1. α-cristobalite SiO2(101) with 4.9 single silanols per nm², etch step F2(g) → F (near the surface, with no covalent bond to it) + F (on the site's own Si), with none of the surface's bonds parted, where F isn't free, but shares its unpaired electron with O, 2.1 Å away (the first reaction of F2 near the Si-O back bond of (*O)3SiF), 1.63 nm² cell: r²SCAN+rVV10 (remark: not checked against measurements) initial-state adsorption energy E_ads (negative values indicate binding) -0.23 eV
2. cubic AlSc (Pm-3m), freestanding 1.18-nm-thick (100)-oriented thin film, 7 atomic layers, Al-terminated on both sides, T = 300 K, transport along [010]: RPBE on rescaled r²SCAN geometries (remark: not checked against measurements) ballistic conductance per unit width 5.55 G₀/nm, Sharvin conductance per unit area 0.360 ×10¹⁵ S/m², ratio of ballistic conductance per cross-sectional area to that of the bulk 0.949, ratio of electrical conductivity to that of the bulk for a common constant relaxation time 1.09
3. rutile SnO2 (P42/mnm), Nb on Sn's site next to Zn on Sn's site, charge 0, spin 1/2, about Cs symmetry, nucleus: Sn with 6 O at 2.00 to 2.17 Å, 2.17 Å from the atom with the most spin: PBEsol on HSE06 geometries (remark: the isotropic part lacks core polarization) a_iso(¹¹⁹Sn) 156 MHz, axial component b of the tin-119 hyperfine tensor (A∥ = A_iso + 2b) 4.23 MHz
4. wurtzite AlN with Mg on 16.7% of the cation sites and Hf on 16.7% of the cation sites, (0001) film at -1% biaxial strain, one quasi-random Al32Mg8Hf8N48 cell, uniform polarization reversal through the layered hexagonal structure: GGA-PBEsol (remark: not checked against measurements) switching barrier Eb 290.7 meV per formula unit, energy of the switched state referenced to the as-built state, dopants staying on the same sites -5.9 meV per formula unit, Psp (half the switching charge along c) 121.6 μC/cm²
5. rhombohedral lanthanum aluminum oxide, Mg_Al–F_O complex, charge 0, atom: O with 1 Al at 1.85 Å, 1 Mg at 1.99 Å and 4 La at 2.46 to 2.91 Å, 2.0 Å from the defect: PBEsol ΔSCF on r²SCAN geometries (remark: such values missed their lab check) EB(O 1s) − EB(O 1s, perfect crystal) -0.33 eV
6. MgF2(110), ligand transfer F* + TiCl4 → Cl* + TiFCl3, which hands Cl to a top Mg atom (originally bonded to 5 F), 1.58 nm² cell: ωB97M-V//r²SCAN+rVV10 (remark: r2SCAN+rVV10 missed its lab check on barriers; a higher saddle may lie on the way; no saddle was found; the ligand ends on another atom) overall barrier including desorption (largest rise from any state to a later one) 1.54 eV
7. amorphous InGaZnO4 surface model (OH coverage = 6.9 nm⁻²), band of the Ga-O stretch of O bonded to Ga and Mo (mixed with the Mo-O stretch of O bonded to Ga and Mo; one mode per cell) at the reacting site after the step O-MoO2Cl* + H2O → O-MoO2(OH)* + HCl (earlier: MoO2Cl2 binds at O-H and loses Cl as HCl), 1.2 nm² surface cell: rev-vdW-DF2 (remark: such values missed their lab check in r2SCAN+rVV10; one small patch, and a learned potential made the glass; the product may have lower forms) harmonic wavenumber 494 cm-1
8. Mn at the CSL interface of Rh(111) with two graphene layers, a single solute atom per 0.81 nm², 13:16 in-plane cell ratio, misoriented by 13.9°, graphene strained -1.6%/-1.6%: RPBE+D4 (remark: the same calculation in r2SCAN missed its lab check; an idealized interface, with no sites tried inside the graphene; its dispersion energy is unsure; its electronic state is unsure) Rice-Wang strengthening energy per solute atom (negative if embrittling) with the solute on the graphene fracture surface 4.13 eV
9. reactant complex of the gas-phase silylation Cu(acac)2 + SiHCl3 → Cu(SiCl3)(acac) + Hacac, doublet; Hacac: acetylacetone (enol), acac: acetylacetonate: PBE0-D3(BJ)//ωB97X-D3(BJ) (remark: not checked against measurements) ΔH(298 K) relative to separated reactants -26.1 kJ mol⁻¹
10. V_O + H near the interface of a-HfO2 on a-In2O3, 0.6 Å into the a-In2O3 from interface 1: HSE06 hybrid DFT (remark: one site in one model; includes a wider rearrangement of the stack; a lower structure may be missing; the passivant doesn't stay bonded at the defect; its depth differs with its charge; not checked against measurements) DFT reaction energy of passivation against H2 molecules, EF at mid-gap in amorphous In2O3 (negative values exothermic) -2.13 eV
11. HfO2/Si(001) stack, O atom (bonded to 2 Hf at 1.94 to 1.97 Å with an angle of 136°; 2.4 Å from the defect's centre; 7.0 Å into the amorphous HfO2 from the interface) at an O vacancy (charge 0; 5.3 Å into the amorphous HfO2 from the interface) in a stack: HSE06 ΔSCF (remark: atoms' shifts narrowly missed their lab check; one small model of the interface) O 1s binding energy shift relative to the average inside the defect-free amorphous HfO2 -0.89 eV
12. W self-adatom on W(110) with 25 at.% Ir in the outermost layer: transition-state theory on r²SCAN+rVV10 (remark: not checked against measurements; the added element's arrangement is assumed) per-path rate constant for hopping in the lowest-barrier direction at 25 °C 4e-15 s⁻¹, per-path rate constant for hopping in the lowest-barrier direction at 100 °C 9.9e-10 s⁻¹, per-path rate constant for hopping in the lowest-barrier direction at 250 °C 0.0014 s⁻¹, per-path rate constant for hopping in the lowest-barrier direction at 400 °C 3.5 s⁻¹
13. 2×1-reconstructed Ge(001), otherwise H-terminated, reaction C(CH3)3* → H* + CH2C(CH3)2(g) (β-hydride elimination; the group's β H atom goes to the Ge atom that bore the alkyl) at the two atoms of one dimer (Ge-C(CH3)3 and Ge-H), 2.56 nm² supercell: HSE06-D3(BJ)//r²SCAN+rVV10 (remark: not checked against measurements) reaction energy including product desorption 1.49 eV
14. SiI2CH3(ads) → CH3(ads) + SiI2(ads) on C54-TiSi2(131), Si/Ti-terminated, Miller indices referred to axes a < b < c: optB88-vdW//rev-vdW-DF2 (remark: not checked against measurements) ΔEr (each adsorbed species calculated separately) 0.71 eV
15. hexagonal gallium(III) nitride, Au_Ga, charge -1, spin 1/2, about C3v symmetry, nucleus: Ga with 4 N at 1.95 to 1.96 Å, 5.19 Å from the atom with the most spin: r²SCAN on HSE06 geometries nuclear quadrupole coupling constant (NQCC) of gallium-69 4.62 MHz, net unpaired spin inside the atomic Voronoi polyhedron 0.000 electrons
16. hexagonal AlTa2C (P63/mmc), vacancy-mediated K diffusion, on the Al sublattice, in a pair with one Al vacancy: PBEsol on r²SCAN geometries (remark: not checked against measurements; activation energies built on it missed their lab check) Em in the (001) plane 1.02 eV, peak energy of the highest impurity–vacancy exchange step, measured from the most strongly bound impurity–vacancy pair 1.02 eV
17. polar orthorhombic (Pca21) ZrO2 with Ba on 6.25% of the cation sites and Nb on 12.5% of the cation sites, σ = 0, single SQS configuration, Zr26Nb4Ba2O64: DFT-LDA (remark: not checked against measurements) mean electronic dielectric constant 5.73
18. monoclinic hafnium dioxide (P21/c), W_Hf–Sc_Hf complex, charge 0, spin 1/2, about C1 symmetry, nucleus: O with 1 W at 2.13 Å and 3 Hf at 2.17 to 2.28 Å, 2.13 Å from the atom with the most spin: r²SCAN on HSE06 geometries quadrupolar coupling constant χ of oxygen-17 -2.30 MHz, net unpaired spin inside the atomic Voronoi polyhedron 0.041 electrons
19. amorphous In-Ga-Zn oxide (In:Ga:Zn = 3:2:1), Ga atom (bonded to 5 O; 2.56 Å from the defect) at interstitial H (charge -1; as a hydroxyl; nearest metals Ga at 2.6 Å, In at 2.7 Å, In at 2.8 Å, In at 3.0 Å and In at 3.4 Å): r2SCAN meta-GGA (remark: such values missed their lab check; a learned potential made the glass; it may ionize in a larger cell; metals trap two of the electrons, and in HSE06 such forms are almost never as stable as charge +1) ⁷¹Ga quadrupole coupling C_Q (eQV_zz/h) -27.2 MHz, η (EFG) 0.36
20. In-Ga-O in the amorphous phase (In:Ga at. ratio 1:2), O atom (bonded to 2 In and 2 Ga; 3.02 Å from the defect) at interstitial H (charge -1; as H on metal; nearest metals In at 1.9 Å, In at 2.0 Å, Ga at 3.2 Å, Ga at 3.2 Å and In at 3.5 Å): HSE06 on r²SCAN geometries (remark: such values missed their lab check; a learned potential made the glass; usually not the lowest form at this charge; includes a lasting rearrangement of the glass) C_Q (e²qQ/h) of ¹⁷O 2.50 MHz
21. diamond cubic elemental silicon, Cu_i, defect charge of +1: r²SCAN + T-matrix (remark: not checked against measurements; rough, as an atom is too loosely held to be harmonic) lowest-lying phonon scattering resonance frequency, phase-shift derived, sharp or broad 1.9 THz
22. free-standing (111) slab of monoclinic (P21/c) Hf0.5Zr0.5O2 with 6 cation layers, Hf/Zr alternating planes, non-passivated, 1 Sr_Hf and 1 V_O in each 49 Å² cell, dopants placed in the second cation layer: r²SCAN+rVV10 (remark: not checked against measurements; the k-mesh can miss a band edge) depth of the valence band maximum below the vacuum level of the face near the dopants 6.58 eV, IE (face away from the dopants) 6.93 eV, EEA at the dopant-side face 2.67 eV, electron affinity χ on the far side of the film 3.02 eV, computed band gap (counting any surface states) 3.91 eV
23. pristine Cu2O(111), O atom (in C5HF6O2; bonded to C, and to Cu of the surface; one of 2 alike) of reacted hexafluoroacetylacetone (enol) (split into C5HF6O2 (on Cu) and H (on O)), coverage 0.81 × 10¹⁴ cm⁻²: r²SCAN ΔSCF on r²SCAN+rVV10 geometries (remark: not checked against measurements; another termination may be more stable; the surface is metastable, as it has a lower form; includes a rearrangement of the slab; other products may be lower) initial-state part of the O 1s shift (relative to O bonded to C in gaseous Hhfac) 0.53 eV
24. the reaction CH3OH* + O* → CH3O* + OH* on Ru(0001) precovered with 9.8 O per nm², 1.02 nm² cell: harmonic transition-state theory on optB88-vdW//rev-vdW-DF2 (remark: the same calculation in rev-vdW-DF2 missed its lab check on clean surfaces' barriers) log10 of the site-normalized forward rate constant in s⁻¹ at unit coverages, 200 °C 9.7, log10 of the site-normalized forward rate constant in s⁻¹ at unit coverages, 300 °C 10.2, log10 of the site-normalized forward rate constant in s⁻¹ at unit coverages, 400 °C 10.6, log10(k_rev/s⁻¹) at 300 °C, per site at unit coverages 12.1